crystal & system & theory & remark & result \\
\hline
Mn at the Σ5 [001] symmetric tilt grain boundary with (310) boundary plane in fcc Rh & replacing Rh, 1.09 solute atoms per nm² & LDA + Landauer transport & the same calculation in r2SCAN missed its lab check on pure metals' clean boundaries; what a magnetic solute adds depends strongly on the functional; may not be converged & segregation-induced change in GB specific resistance -0.014 fΩ m²; specific resistance 0.529 fΩ m²; ⟨R⟩, average electron reflection probability 55.5 %; Landauer conductance divided by cross-sectional area 1.049 ×10¹⁵ S/m² \\
Cu at the grain boundary of a Σ7 (321)[-111] symmetric tilt bicrystal of bcc Mo & replacing Mo, 1.08 solute atoms per nm² & r2SCAN + Landauer transport & this method missed its lab check on pure metals' clean boundaries; may not be converged & segregation-induced change in GB specific resistance 0.086 fΩ m²; specific resistance 0.853 fΩ m²; ⟨R⟩, average electron reflection probability 50.4 %; Landauer conductance divided by cross-sectional area 0.5913 ×10¹⁵ S/m² \\
Sc at the Σ7 [0001] symmetric tilt grain boundary with (21-30) boundary plane in hcp Ru & replacing Ru, 3.28 solute atoms per nm² & r2SCAN + Landauer transport & this method missed its lab check on pure metals' clean boundaries; may not be converged & segregation-induced change in GB specific resistance 0.245 fΩ m²; specific resistance 0.821 fΩ m²; ⟨R⟩, average electron reflection probability 54.6 %; Landauer conductance divided by cross-sectional area 0.6651 ×10¹⁵ S/m² \\
H at the asymmetric 31° grain boundary (-5 -3 4)/(-3 2 1) in θ-CuAl2 & energetically lowest configuration sampled, 3.63 solute atoms per square nanometre & PBEsol + Landauer transport & the same calculation in r2SCAN missed its lab check on pure metals' clean boundaries & segregation-induced change in GB specific resistance 0.167 fΩ m²; specific resistance 1.10 fΩ m²; mean reflection coefficient for electrons arriving from the (-5 -3 4) grain 52.6 %; mean reflection coefficient for electrons arriving from the (-3 2 1) grain 51.1 %; Landauer conductance divided by cross-sectional area 0.4717 ×10¹⁵ S/m² \\
Al on the Ni site at the Σ3 (112)[1-10] symmetric tilt grain boundary of CsCl-type NiAl & solute coverage 4.98 atoms/nm² & PBEsol + Landauer transport & the same calculation in r2SCAN missed its lab check on pure metals' clean boundaries; the solute changed the boundary's structure; may not be converged & segregation-induced change in GB specific resistance 0.231 fΩ m²; specific resistance 0.512 fΩ m²; ⟨R⟩, average electron reflection probability 35.0 %; Landauer conductance divided by cross-sectional area 0.6831 ×10¹⁵ S/m² \\
interstitial boron in the Σ9 (221)[1-10] symmetrical tilt boundary of CsCl-structured RuAl & solute coverage 1.25 atoms/nm² & PBEsol + Landauer transport & the same calculation in r2SCAN missed its lab check on pure metals' clean boundaries; may not be converged & segregation-induced change in GB specific resistance 0.126 fΩ m²; specific resistance 0.945 fΩ m²; ⟨R⟩, average electron reflection probability 56.6 %; Landauer conductance divided by cross-sectional area 0.5985 ×10¹⁵ S/m² \\
aluminum in place of iridium at an asymmetric 52.2° Σ75 (3 -4 0)/(2 -11 10) grain boundary in IrAl with the CsCl structure & antisite coverage 1.49 atoms/nm², most stable arrangement identified & PBEsol + Landauer transport & the same calculation in r2SCAN missed its lab check on pure metals' clean boundaries; includes any change in the boundary's own structure; may not be converged & segregation-induced change in GB specific resistance -1.12 fΩ m² \\
H at the (3 -4 0)/(2 -11 10) Σ75 asymmetric GB (52.2°) of fcc Cu & energetically lowest configuration sampled, 2.09 solute atoms per square nanometre & PBEsol + Landauer transport & the same calculation in r2SCAN missed its lab check on pure metals' clean boundaries; the solute changed the boundary's structure; may depend on the cell's size; may not be converged & segregation-induced change in GB specific resistance 0.021 fΩ m²; specific resistance 0.216 fΩ m²; ⟨R⟩, average electron reflection probability 20.1 %; Landauer conductance divided by cross-sectional area 0.9334 ×10¹⁵ S/m² \\
Cl substituting for Mo at the (112)[1-10] symmetric tilt grain boundary in C11b MoSi2 & 1.22 solute atoms per nm² & r2SCAN + Landauer transport & this method missed its lab check on pure metals' clean boundaries; may not be converged; sensitive to the cell, as the crystal has few channels & segregation-induced change in GB specific resistance 6 fΩ m²; specific resistance 20.9 fΩ m²; ⟨R⟩, average electron reflection probability 73.0 %; Landauer conductance divided by cross-sectional area 0.03502 ×10¹⁵ S/m² \\
Ag at the Σ5 (210)[001] symmetric tilt grain boundary in fcc Ir & substituting for Ir, 6.05 solute atoms per nm² & PBEsol with spin–orbit coupling + Landauer transport & the same calculation in r2SCAN missed its lab check on pure metals' clean boundaries; may not be converged & segregation-induced change in GB specific resistance 0.374 fΩ m²; specific resistance 0.871 fΩ m²; ⟨R⟩, average electron reflection probability 63.0 %; Landauer conductance divided by cross-sectional area 0.7239 ×10¹⁵ S/m² \\
O_i at the asymmetric 104° (2 -3 5)/(-1 0 -1) GB in NiSi (MnP type) & site ranked 80 of 156 by stability with a machine-learned interatomic potential (1 = most stable), 0.79 solute atoms/nm² & r2SCAN + Landauer transport & this method missed its lab check on pure metals' clean boundaries; may depend on the cell's size; may not be converged & segregation-induced change in GB specific resistance 0.19 fΩ m²; specific resistance 2.13 fΩ m²; mean reflection coefficient for electrons arriving from the (2 -3 5) grain 54.3 %; mean reflection coefficient for electrons arriving from the (-1 0 -1) grain 57.7 %; Landauer conductance divided by cross-sectional area 0.2637 ×10¹⁵ S/m² \\
S on the Sc site at the Σ5 (210)[001] symmetric tilt grain boundary of L1_2 Al3Sc & solute coverage 0.89 atoms/nm² & r2SCAN + Landauer transport & this method missed its lab check on pure metals' clean boundaries; may not be converged & segregation-induced change in GB specific resistance 0.39 fΩ m²; specific resistance 1.93 fΩ m²; ⟨R⟩, average electron reflection probability 52.6 %; Landauer conductance divided by cross-sectional area 0.2729 ×10¹⁵ S/m² \\